At the M08-SO level, Hg5MgS3Te3 [#156] shows a calculated Eg of 1.4 eV.

At the hybrid DFT (HSE06) level, Hg2Ge2SeO [P21/m] shows a calculated Eg of 0.4 eV.

According to DFT-PBEsol, NiCr5 [#65] (remark: doubtful) has a calculated Eg of 0.0 eV.

According to r2SCAN+D3(BJ), SbN9 [#148] (at p = 2 GPa) has a calculated Eg of 2.7 eV.

According to TASK, CoPtFe5Mn [#38] (at p = 7.5 GPa) has a calculated Eg of 0.0 eV.

At the DFT-PBEsol level, TiZrThO6 [#8] (uniaxial strain ε = +1.6% along [100]) shows a calculated Eg of 3.3 eV.

According to hybrid DFT (HSE06), H2CdF4 [#12] (at p = 7.5 GPa) has a calculated Eg of 7.1 eV.

At the PBEsol+DMFT level, Cu3PdPt [#44] shows a calculated Eg of 0.0 eV.

At the B3PW91 level, CdHg4Se5 [I-4] shows a calculated Eg of 0.3 eV.

At the hybrid DFT (HSE06) level, Au4TeSeS6 [#1] (keeping the Ag4TeSeS6 lattice) shows a calculated Eg of 1.8 eV.

According to hybrid DFT (HSE06), Sr3Sb2P [P-62m] (+3.6% shear strain between [1-100] and [11-20]) has a calculated Eg of 0.4 eV.

At the r2SCAN+D3(BJ) level, C12H12N2Te2 [#2] (at p = 2 GPa) (remark: doubtful: the cell isn't fully relaxed) shows a calculated Eg of 1.4 eV.